Computed values

compound	space group	system	theory	result
BiVS4	P-6m2	-	r²SCAN	electronic DOS in a window of about ±0.2 eV centered on the Fermi energy 0.504 states/eV per atom; spin polarization near the Fermi level 17.48 %; largest atomic spin magnetic moment 1.156 μ_B
BaHf<sub>2</sub>O<sub>6</sub>Sr	P4/mmm	-3% biaxial strain in the (110) plane	GGA-PBEsol	lattice parameter a 4.107 Å; length of lattice vector c 8.002 Å; mass density 8.350 g cm⁻³; average distance from each atom to its closest neighbor 2.183 Å; min. Ba–1NN distance 2.829 Å; longest Ba–neighbour distance in the first coordination sphere 2.978 Å